Computed values

DFT (PBE) predicts that a (11-20)-oriented surface of Ga2PSb [#166] (5.6 Å film) has a mean density of states in a window of roughly ±0.2 eV centred on EF of 0.582 states/eV per atom. DFT (r2SCAN) predicts that a (100)-oriented surface of Ge2Sn3 [#127] (8.0 Å film) has a mean density of states in a window of roughly ±0.2 eV centred on EF of 0.359 states/eV per atom. DFT (PBE) predicts that a (100)-oriented surface of epsilon-Cu3Sn [#59] (6.4 Å film) (remark: doubtful) has a mean density of states in a window of roughly ±0.2 eV centred on EF of 0.360 states/eV per atom. DFT (PBE) gives the (010) surface of TaNb2CN2 [Immm] (8.8 Å film) a mean density of states in a window of roughly ±0.2 eV centred on EF of 0.463 states/eV per atom.